Simulation summary

When rhodium incorporated on the indium sublattice in Ni3In in P6_3/mmc, #194 (1 in every 6 substituted) is calculated with r²SCAN (remark: doubtful: it includes the strain energy of another functional's geometry), the energy of substitution is 0.69 eV. When bismuth incorporated on the calcium sublattice in CaLaCuSSe2 in Cmcm, #63 (1 in every 6 substituted) is calculated with vdW-DF2 (remark: doubtful: it includes the strain energy of another functional's geometry), the energy of substitution is 4.82 eV. We ran HSE on ruthenium incorporated on the iridium sublattice in IrPt2 in P-3m1, #164 (1 in every 9 substituted) (remark: doubtful: it includes the strain energy of another functional's geometry) and found that its energy of substitution is -0.19 eV. We ran r2SCAN+D3(BJ)-ATM+SOC on copper incorporated on the lithium sublattice in LiInW2O8 in C2/c, #15 (1 in every 4 substituted) (remark: doubtful: it includes the strain energy of another functional's geometry) and found that its energy of substitution is 3.50 eV. We ran vdW-DF3-opt1 on indium incorporated on the silver sublattice (site 1 of 4) in Ag4Cu3Al in R3m, #160 (1 in every 16 substituted) (remark: doubtful: it includes the strain energy of another functional's geometry) and found that its energy of substitution is -0.23 eV. We ran r2SCAN+rVV10 on aluminum incorporated on the tin sublattice (14-fold site) in Nb4Sn3 in I4/mmm, #139 (1 in every 15 substituted) (remark: doubtful) and found that its energy of substitution is -0.21 eV. We ran LDA on palladium incorporated on the nickel sublattice in ZrNiAuAl in P-6m2, #187 (1 in every 8 substituted) (remark: doubtful: it includes the strain energy of another functional's geometry) and found that its energy of substitution is -0.46 eV. We ran HSE on bismuth incorporated on the tellurium sublattice (site 2 of 3) in In4HgTe3 in P2/c, #13 (1 in every 12 substituted) (remark: doubtful: it includes the strain energy of another functional's geometry) and found that its energy of substitution is 0.84 eV.